Calculated properties

[PBEsol ΔSCF on r²SCAN+rVV10 geometries] hydroxylated monoclinic HfO2(-111), with 2.3 terminal OH and 2.3 bridging OH per nm², surface Hf atom (bonded to 6 O, and to O of the adsorbate; 2.0 Å below the adsorbate-free surface's top heavy atom) beside reacted COS (turned into CHO2S (with OH from the slab, on Hf)), coverage 0.76 per nm² (remark: its lab check passed, but had no case like this; other products may be lower; less sure for a transition metal in a compound): Hf 4f7/2 relative binding energy (substrate line set to zero) = 0.15 eV